First-principles data

Within r2SCAN+rVV10, KCu2ICl2 (space group P21/m, monoclinic) is found to have a hull distance of 4 meV atom⁻¹, an atomisation energy per atom of 3.25 eV atom⁻¹, a D_calc of 4.12 g/cm^3 and a formation enthalpy with spin-orbit coupling of -1.034 eV atom⁻¹.
Within r2SCAN, Pd6Pt2Sn (space group C2/m) is found to have an elastic modulus c44 of 62.1 GPa, an elastic modulus c55 of 84.3 GPa, an elastic modulus c66 of 78.4 GPa, an elastic modulus c15 of -2.1 GPa, an elastic modulus c25 of -0.4 GPa and an elastic modulus c35 of 1.2 GPa.
Rb2PdBr4 (space group P4/mmm, tetragonal) was studied in r2SCAN+rVV10, where its nearest-neighbour bond length d(Pd–Br) equals 2.46 Å and its nearest-neighbour bond length d(Rb–Br) equals 3.47 Å.
Within r2SCAN, Zr2Ni2Au (space group P4/mbm) is found to have an E_f of -0.57 eV atom⁻¹.
Sr3MgGeN4 (space group Pnna) was studied in r2SCAN, where its principal EFG component V_zz at the Mg site equals -1.89 ×10²¹ V/m², its quadrupole asymmetry parameter for magnesium equals 0.35, its modulus of the magnesium nuclear quadrupole coupling e²Qq/h equals 9.10 MHz, its max. NQR freq. (Mg) equals 2.67 MHz, its principal EFG component V_zz at the Ge site equals -3.67 ×10²¹ V/m² and its quadrupole asymmetry parameter for germanium equals 0.51.
Within r2SCAN+rVV10, ErW(CN)8·4H2O (space group P4/nmm) is found to have an effective mass of electrons of 47.00 m_0.
Y2MgF8 (space group C2/m) was studied in r2SCAN, where its elastic modulus c46 equals 16.9 GPa.
Within r2SCAN, Pt3Bi4 (space group C2/m) is found to have a ⟨q_Bader⟩(Pt) of -0.78 e and a ⟨q_Bader⟩(Bi) of 0.58 e.
Within r2SCAN+rVV10, Sr2Pd4InBi3 (space group P-4m2) is found to have a real relative permittivity (n² − k²) at 633 nm of -7.4 and an ε″(633 nm) of 8.1.
ErMo6S8 (space group R-3, rhombohedral) was studied in r2SCAN, where its principal EFG component V_zz at the Mo site equals 3.79 ×10²¹ V/m², its quadrupole asymmetry parameter for molybdenum equals 0.71, its modulus of the molybdenum nuclear quadrupole coupling e²Qq/h equals 2.02 MHz and its max. NQR freq. (Mo) equals 0.559 MHz.
MgZr2Sn (space group P4/mmm, tetragonal) was studied in r2SCAN, where its L* (CIELAB colour) equals 74, its redness (a*) equals -1, its CIELAB b* equals -1 and its CIE 1976 a,b chroma equals 1.
MgHgI3 (space group C2/m, monoclinic) was studied in r2SCAN+rVV10, where its first-neighbor distance r(Hg–Hg) equals 2.62 Å, its nearest-neighbour bond length d(Mg–I) equals 2.84 Å and its nearest-neighbour bond length d(Hg–I) equals 2.92 Å.
Y2FeCrO6 (space group P21/c, monoclinic) was studied in r2SCAN+U, where its mean atomic volume equals 11.1 Å³ per atom.
Within r2SCAN, Ag2HgNpO6 (space group P-1, triclinic) is found to have a magnetization M of 0.00 μB per atom.
Within r2SCAN+U, Sr2MnNbO6 (space group C2/m, monoclinic) is found to have a D_calc of 5.55 g/cm^3.
AcAgCl4 (space group C2/m, monoclinic) was studied in r2SCAN+rVV10 shifted to the HSE06 gap, where its n_∞ equals 1.84, its optical dielectric constant equals 3.39, its n at 589 nm equals 1.87, its optical birefringence (λ → ∞) equals 0.036, its refractive-index anisotropy at 589 nm equals 0.039 and its Abbe value equals 41.
Within r2SCAN, Cu6ZnGa3 (space group P21/m, monoclinic) is found to have a ⟨q_Bader⟩(Cu) of -0.11 e, a ⟨q_Bader⟩(Zn) of 0.16 e and a ⟨q_Bader⟩(Ga) of 0.16 e.
Within r2SCAN, Ca2LaCu9 (space group R-3m, rhombohedral) is found to have a ⟨q_Bader⟩(Ca) of 1.30 e, a ⟨q_Bader⟩(La) of 1.44 e and a ⟨q_Bader⟩(Cu) of -0.45 e.
Within r2SCAN+rVV10 shifted to the HSE06 gap, Mg2CdSb2 (space group P3m1, trigonal) is found to have a n_∞ of 3.82, an optical dielectric constant of 14.6, a n at 589 nm of 4.76, an optical birefringence (λ → ∞) of 0.271, a refractive-index anisotropy at 589 nm of 0.408 and an energy at which direct absorption first reaches 1 per micrometre of 1.38 eV.
Fr2LiAlP2 (space group Ibam, orthorhombic) was studied in r2SCAN+rVV10, where its hull distance equals 0.0 meV atom⁻¹, its D_calc equals 5.32 g/cm^3 and its formation enthalpy with spin-orbit coupling equals -0.745 eV atom⁻¹.
CaSbO(AsO4) (space group P212121, orthorhombic) was studied in r2SCAN, where its principal EFG component V_zz at the Ca site equals -2.31 ×10²¹ V/m², its quadrupole asymmetry parameter for calcium equals 0.85, its modulus of the calcium nuclear quadrupole coupling e²Qq/h equals 2.27 MHz, its max. NQR freq. (Ca) equals 0.450 MHz, its principal EFG component V_zz at the Sb site equals -54.4 ×10²¹ V/m² and its quadrupole asymmetry parameter for antimony equals 0.24.
GaI2Cl (space group P-1, triclinic) was studied in r2SCAN+rVV10, where its effective mass of electrons equals 1.20 m_0.
La4Sb2AsS (space group P2/m, monoclinic) was studied in r2SCAN+rVV10, where its plasma frequency equals 3.15 eV, its root-mean-square Fermi velocity equals 6.39 ×10⁵ m/s, its ρ·λ equals 31.8 ×10⁻¹⁶ Ω m², its smallest principal plasma frequency equals 3.10 eV, its largest principal plasma frequency equals 3.20 eV and its electrical resistivity times electron mean free path (ρ·λ) for transport along the best axis equals 30.7 ×10⁻¹⁶ Ω m².
TmAlGe (space group Cmcm, orthorhombic) was studied in r2SCAN, where its ⟨q_Bader⟩(Tm) equals 1.48 e, its ⟨q_Bader⟩(Al) equals 0.64 e and its ⟨q_Bader⟩(Ge) equals -2.12 e.